We ran HSE06 hybrid DFT on substitutional lanthanum on the aluminum site neighboring substitutional zinc on the aluminum site in sapphire (Al₂O₃) (charge 0, spin 1/2, about C1 symmetry, nucleus: O with 3 Al at 1.85 to 1.97 Å, with the most spin) and found that its ¹⁷O hyperfine coupling (Axx + Ayy + Azz)/3 is -64.6 MHz, its uniaxial hyperfine constant b of the oxygen-17 nucleus (A∥ = a + 2b) is -90.9 MHz, its oxygen-17 quadrupole coupling constant (QCC) is -8.46 MHz, its asymmetry parameter η is 0.29, its spin-up minus spin-down electron count in the atom's Voronoi cell is 0.553 electrons and its s-projected spin magnetization within the atom's PAW sphere is 0.012 electrons.